Formula  Space group  Case  Theory  Calculated energy gap [eV]
Sr6SeTe5  C2/m  (010) surface, film 20.8 angstroms in thickness  HSE06 hybrid DFT  2.18
YCu4Al2  I4/mmm  (101) surface, film 11.9 angstroms in thickness  HISS  0.00
ZrTiAs2  P63mc  -  GGA-PBEsol  0.00
Ni2SiGe  P21  -  GGA-PBEsol  0.00
Ba8Sr3CaN4Bi4  I4/mmm  -  r2SCAN meta-GGA  0.00
InGa2N2As  Imm2  (010) surface, film 3.6 angstroms in thickness  vdW-DF3-opt2  0.00
ZrPdAg  P63/mmc  (10-10) surface, film 12.3 angstroms in thickness  r2SCAN meta-GGA  0.00
Ti2TaRu3  Cmmm  -  GAM  0.00